First-principles data

hexagonal WO3 (P6/mmm), -0.8% [0001] uniaxial strain | GGA-PBEsol | strain-induced change in total energy: 1.977 meV/atom | uniaxial stress (tension positive): -4.915 GPa
CoF2 (P42/mnm), -1.2% biaxial strain in the (001) plane | PET-OMat-S (machine-learned potential) | strain-induced change in total energy: 1.493 meV/atom | half-trace of the in-plane stress tensor (compression negative): -1.668 GPa
Cu3 Ni1 Pt2 (Cm), (001)-plane biaxial strain: -3% | GGA-PBEsol (remark: doubtful) | strain-induced change in total energy: 30.57 meV/atom
Fe1 Mn1 Pd1 (I4mm), +2.4% shear, axes [001] and [100] | MACE-MPA-0 (machine-learned potential) (remark: doubtful: it relaxed to a cell whose proportions differ from the given one's by over 8%) | strain-induced change in total energy: 2.233 meV/atom | shear component of the stress tensor: 2.157 GPa
ScAlSi2O7 (C2), +0.75% biaxial strain in the (100) plane | rigid-ion Morse (force field) | strain-induced change in total energy: 1.089 meV/atom | half-trace of the in-plane stress tensor (compression negative): 2.166 GPa
ZrBeSi (P63/mmc), +1.5% biaxial strain in the (10-10) plane | WC | strain-induced change in total energy: 5.567 meV/atom | half-trace of the in-plane stress tensor (compression negative): 4.439 GPa
O6 Sn1 Sr2 Ti1 (I4/m), +1.5% [001] uniaxial strain | PET-MAD-S 1.6 (machine-learned potential) | strain-induced change in total energy: 2.102 meV/atom | uniaxial stress (tension positive): 3.536 GPa
Hf1 Se4 Zr1, 2D sheet, uniaxial Δa/a0 = +3% at fixed transverse dimensions, with a the shortest lattice vector | CHGNet 0.3.0+D3(BJ) (machine-learned potential) | strain-induced change in total energy: 2.777 meV/atom | uniaxial membrane stress (negative in compression): 0.752 N/m